Calculated properties

formula  symmetry  case  method  remark  result  experimental value
Si2GeSn  Cm  -  DFT (r2SCAN)  -  lattice constant a 15.23 Å; lattice constant b 4.037 Å; lattice constant c 9.712 Å; density 4.292 g/cm³; mean distance to the nearest neighbour 2.441 Å; β of the conventional cell 105.9 °  -
Zr2CN  Pm  -  WC  -  density of states within about 0.4 eV of the Fermi level 0.358 states/eV per atom  -
RuNiSi2  P21  (100) surface, 9.1 Å film  DFT (PBE)  -  work function 4.47 eV  -
Pd (palladium)  -  (001) facet, 21.3 Å film  DFT (PBEsol)  -  work function 5.22 eV  Pd (fcc, Fm-3m): work function 5.12 eV
SnS (tin monosulfide)  Pnma  (010) facet, 8.0 Å film  PBE0@PBE  -  electron affinity 3.55 eV  SnS (Pnma): electron affinity 3.65 eV (single crystal, 300 K, XPS and IPES)
InGaMgO4  R3m  neutral In_Ga, 28-atom cell, from the pure elements  DFT-LDA  -  formation energy 1.41 eV  -
PtNi3Si4  R3  Al_Si (next to 6 Ni, 1 Pt and 6 Si), 25% Al  revTPSS  -  density of states within about 0.4 eV of the Fermi level 0.279 states/eV per atom  -
CoPI  Pca2_1  nanosheet, 1 layer  rev-vdW-DF2  -  work function 5.08 eV  -
SrLaSi4  P2/c  -  MACE-MPA-0 (machine-learned potential)  -  formation energy -0.50 eV/atom  -
(010)-oriented CoNiF4 surface  Cmmm  10.0 Å film  DFT (PBE)  -  work function 5.92 eV  -
ordered NiGe0.5Si0.5  P2_1/m  -  DFT (PBE)  -  lowest optical phonon at the zone centre (negative if imaginary) 132.5 cm⁻¹  -
FeNiB2  Amm2  -  DFT (PBE)  -  density of states within about 0.4 eV of the Fermi level 0.446 states/eV per atom; spin polarisation near the Fermi level -6.86 %; largest spin moment on one atom 1.162 μB  -
ordered Sn0.5Si0.5O2  C222_1  Ta_Sn, 1 in 4  DFT (PBEsol)  doubtful  substitution energy -2.91 eV  -
NbS2 (niobium disulfide)  -  neutral V_S in a sheet, 36-atom cell, S-rich  r2SCAN+SOC  doubtful: it includes the strain energy of another functional's geometry  formation energy 1.68 eV  -
Si2GeO6  C2  neutral V_Si, 36-atom cell, from the pure elements  DFT (PBE)  -  formation energy 15.36 eV  -
InScAl2O6  Cm  -  hybrid DFT (HSE06)  -  calculated band gap 4.37 eV  -
Cd2Zn2SiGeS8  C2/m  -  DFT (PBE)  -  mean distance from Ge to its 6 nearest neighbours 2.472 Å; mean distance from Si to its 6 nearest neighbours 2.375 Å  -
Mo2N (dimolybdenum nitride)  R-3m  (10-11) facet, 4.9 Å film  DFT-LDA  -  density of states within about 0.2 eV of the Fermi level 0.690 states/eV per atom  -
(001)-oriented NaCl-type scandium antimonide surface  -  14.7 Å film  DFT (PBE)  -  density of states within about 0.2 eV of the Fermi level 0.179 states/eV per atom  -
ZrMoS4  P-6m2  -  PBE+D3(BJ)  doubtful  density of states within about 0.4 eV of the Fermi level 0.188 states/eV per atom  -
Sn2GeSi  Pmm2  As substituting for Sn (next to 2 Ge and 2 Sn), 25% As  DFT (r2SCAN)  -  density of states within about 0.4 eV of the Fermi level 0.329 states/eV per atom  -
Zn4S3Te  P3m1  (11-20) surface, 7.8 Å film  DFT (PBEsol)  -  electron affinity 3.52 eV  -
TiNbC2  R-3m  -  DFT (PBE)  doubtful: it includes the strain energy of another functional's geometry  formation energy -0.78 eV/atom  -
Al4CoRu3  Im-3m  -  DFT (r2SCAN)  -  shear modulus (Hill average) 118.4 GPa; Young's modulus (Hill average) 299.8 GPa; energy of mixing from AlRu and AlCo in the Pm-3m structure 0.890 meV/atom; Poisson's ratio (Hill average) 0.266; longitudinal speed of sound in a polycrystal 6.995 km/s; transverse speed of sound in a polycrystal 3.949 km/s  -
HfTi2N3  P-3m1  Nb substituting for Hf, 1 in 4  PET-MAD-S 1.6 (machine-learned potential)  -  substitution energy 1.46 eV  -
Sn3Ge3P7N  P-6  -  revPBE  -  calculated band gap 0.00 eV  -
FeCu3Co4Mn4Ni4  I4mm  -  PET-OMat-S (machine-learned potential)  -  shear modulus (Hill average) 57.19 GPa; Young's modulus (Hill average) 154.0 GPa; highest zone-centre vibration of the computed cell 284.3 cm⁻¹; energy of mixing from FeCoMnNi and CuCoMnNi in the P4mm structure -1.448 meV/atom; Poisson's ratio (Hill average) 0.346  -
(11-20)-oriented Cd2Mn3Te5 surface  R3m  4.5 Å film  DFT (PBEsol)  not the ground state  surface energy 0.30 J/m2  -
Ni3Pd  -  slab cut parallel to the (111) plane, about 8 Å thick, with Au for the outermost Ni  DFT (r2SCAN)  -  work function 5.29 eV  -
HfZrTi4N6  P-1  -  r2SCAN+D3(BJ)-ATM  -  density of states within about 0.4 eV of the Fermi level 0.377 states/eV per atom  -
half-Heusler VCoSb  -  Mo_V, 1 in 8  vdW-DF-cx  -  density of states within about 0.4 eV of the Fermi level 1.034 states/eV per atom; spin polarisation near the Fermi level 81.47 %; net spin moment of the cell 8.996 μB; largest spin moment on one atom 1.437 μB  -
Hf5NbCN5  P3m1  Zr substituting for Hf (site 4 of 5), 1 in 15  AM05  -  density of states within about 0.4 eV of the Fermi level 0.299 states/eV per atom  -